Simulation summary

We ran HSE06 on the molecular N2 interstitial defect in a-InGaZnO4 cooled at a rate of 3 K ps⁻¹ (at a site beside a void where it rests at charge 0 as an N2 molecule, with N bonded to Zn at 2.18 Å, and N bonded to In at 2.42 Å, Fermi level at the conduction band minimum, against N2 gas) (remark: a learned potential made the glass; not checked against measurements; without dispersion; one site in one model) and found that its ΔEf (charge 0) is 1.55 eV. We ran rev-vdW-DF2 on a chemisorbed O atom on cyclopentadienyl-modified Mo(110) (1.7 ligands/nm²) (1.75 nm² cell) (remark: this method missed its lab check on clean surfaces) and found that its formation energy with H2O(g) and H2(g) as reference states is -1.83 eV. When CCH2CH2CCCH2CHC adsorbed on Ir(211) precovered with 3.7 O per nm² (1.09 nm² cell) is calculated with RPBE//rev-vdW-DF2 (remark: the same calculation in rev-vdW-DF2 missed its lab check on clean surfaces; the layer rearranges into a higher form than its reference, and a lower one may exist), the formation energy with CH4(g) and H2(g) as reference states is 10.49 eV and the change in adsorption energy relative to the clean surface (positive = weaker binding) is 1.84 eV. When adsorbed BC on Ru(10-15) is calculated with RPBE//rev-vdW-DF2 (remark: the same calculation in rev-vdW-DF2 missed its lab check), the formation energy referenced to gas-phase BH3, CH4 and H2 is -0.03 eV. We ran rev-vdW-DF2 on adsorbed CH3C(CH3)OH on Co(0001) (remark: this method missed its lab check) and found that its formation energy referenced to gas-phase CH4, H2O and H2 is 2.22 eV. We ran rev-vdW-DF2 on PF2 adsorbed on Al/Rh-terminated RhAl(110) (remark: this method missed its lab check) and found that its formation energy referenced to gas-phase HF, PH3 and H2 is -2.51 eV. When CH3NCH2CHN(CH2)CH3 on Ni/Si-terminated NiSi(111) is calculated with r2SCAN+rVV10//rev-vdW-DF2 (remark: the same calculation in rev-vdW-DF2 missed its lab check), the formation energy referenced to gas-phase CH4, NH3 and H2 is 4.00 eV. When F on O's site in amorphous Ga-Zn oxide (Ga:Zn = 2:1) (at an O site originally bonded to Ga at 1.84 Å, Ga at 1.86 Å, Ga at 1.89 Å, Fermi level at the conduction band minimum, against ½F2 and ½O2) is calculated with HSE06 (remark: a learned potential made the glass; not checked against measurements; one site in one model), the ΔEf (charge +1) is 0.70 eV. We ran HSE06 on interstitial H in a non-crystalline In-Ga-Zn mixed oxide (In:Ga:Zn = 2:3:1 by moles of metal) (mean over sites, Fermi level at the conduction band minimum, against ½H2) (remark: a learned potential made the glass; not checked against measurements) and found that its ΔEf (charge +1) is -0.66 eV and its formation energy E_f of the -1 charge state (-1 state restricted to the hydride) is 1.02 eV. We ran HSE06 (relaxed in HSE06) on an O vacancy with one H inside, in amorphous InZnO (cation ratio In:Zn = 1:2) (mean over sites, Fermi level at the conduction band minimum, against ½O2 and ½H2) (remark: a learned potential made the glass; not checked against measurements; some of its traps are shallow in r2SCAN, and may ionise in a larger cell) and found that its ΔEf (charge -1) is 4.48 eV. We ran HSE06 on interstitial H near the interface of pseudomorphic Si0.75Ge0.25 on Si(001) (4.1 Å into the Si from interface 1, bonded to 2 Si at charge +1, bonded to 1 Si at charge -1, Fermi level at the VBM of Si0.75Ge0.25, against H2 molecules) (remark: one site in one model; not checked against measurements) and found that its ΔEf, charge state 0 is 1.78 eV and its ΔEf, charge state -1 is 2.17 eV. We ran DD-PBE0 on interstitial Cl in a non-crystalline In-Ga-Zn mixed oxide (In:Ga:Zn = 1:3:6 by moles of metal) (at a site where it rests at charge -1 as a chloride ion, with Cl bonded to Zn at 2.53 Å, Ga at 2.58 Å, Zn at 2.71 Å, Zn at 2.77 Å, In at 2.84 Å, Fermi level at the conduction band minimum, against ½Cl2) (remark: a learned potential made the glass; not checked against measurements; one site in one model) and found that its ΔEf (charge -1) is -1.37 eV. We ran rev-vdW-DF2 on CF2C(O)CC(O)O adsorbed on Cu(111) (remark: this method missed its lab check) and found that its ΔE_form (ref. H2O(g), CH4(g), HF(g), H2(g)) is 9.15 eV. We ran rev-vdW-DF2 on SiFI2 adsorbed at the Ni-terminated (100) face of δ-Ni2Si, with axes b < a < c (remark: this method missed its lab check; some starts fell apart, so it may be short-lived) and found that its ΔE_form (ref. HF(g), SiH4(g), HI(g), H2(g)) is -5.09 eV. When substitutional F at the O site in a-InGaZnO with In:Ga:Zn = 5:1:3 (at an O site originally bonded to Zn at 1.99 Å, In at 2.08 Å, Zn at 2.12 Å, In at 2.19 Å, Fermi level at the conduction band minimum, against ½F2 and ½O2) is calculated with HISS (remark: a learned potential made the glass; not checked against measurements; one site in one model; may include the glass's own relaxation), the ΔEf (charge +1) is -0.64 eV and the ΔEf (charge -1) is 0.57 eV. We ran RPBE//rev-vdW-DF2 on CH3CH2CH2 adsorbed on the Si-terminated NiSi2(111) surface (remark: the same calculation in rev-vdW-DF2 missed its lab check) and found that its formation energy with CH4(g) and H2(g) as reference states is 1.77 eV. We ran RPBE//rev-vdW-DF2 on TaCl2 adsorbed on Si-terminated TaSi2(10-12) (remark: the same calculation in rev-vdW-DF2 missed its lab check) and found that its energy of formation from Ta(s), HCl(g) and H2(g) is -2.37 eV. When Cu(CH3N(CH3)CH2C(CH3)O)(dmap) adsorbed on Al-terminated θ-CuAl2(001) (dmap: 1-dimethylamino-2-propoxide) is calculated with RPBE//rev-vdW-DF2 (remark: the same calculation in rev-vdW-DF2 missed its lab check; a bond is so stretched that an adsorbate may be little more than its pieces; some starts fell apart, so it may be short-lived), the formation energy referenced to solid Cu and gas-phase CH4, H2O, NH3 and H2 is 10.85 eV. When N(CH3)2 adsorbed on Al-terminated RuAl(100) is calculated with optB88-vdW//rev-vdW-DF2 (remark: the same calculation in rev-vdW-DF2 missed its lab check), the formation energy referenced to gas-phase CH4, NH3 and H2 is 0.73 eV. We ran optB88-vdW//rev-vdW-DF2 on CH2C adsorbed on Co/Si-terminated CoSi2(110) (remark: the same calculation in rev-vdW-DF2 missed its lab check) and found that its formation energy with CH4(g) and H2(g) as reference states is 2.33 eV. We ran optB88-vdW//rev-vdW-DF2 on Mo(OH)Cl4 adsorbate on the silicon-terminated (112) face of tetragonal-phase MoSi2 (remark: the same calculation in rev-vdW-DF2 missed its lab check) and found that its ΔEf [Mo(s), HCl(g), H2O(g), H2(g) reference] is -4.57 eV. We ran optB88-vdW//rev-vdW-DF2 on adsorbed CH3C(O)CHC(CH2)O on Rh(211) (remark: the same calculation in rev-vdW-DF2 missed its lab check) and found that its formation energy referenced to gas-phase CH4, H2O and H2 is 3.82 eV. When atomic Sc adsorbed on Al/Sc-terminated Al3Sc(111) is calculated with rev-vdW-DF2 (remark: this method missed its lab check), the formation energy relative to Sc(s) is 0.43 eV.